Calculated properties

Within r2SCAN+U, V<sub>2</sub>NbNaO<sub>6</sub> (C2/m, No. 12) is found to have a largest atomic magnetic moment of 1.45 Bohr magnetons, a saturation magnetization of 0.00 T and a ferromagnetic stabilization energy relative to the lowest competing magnetic order of -18 meV per magnetic atom.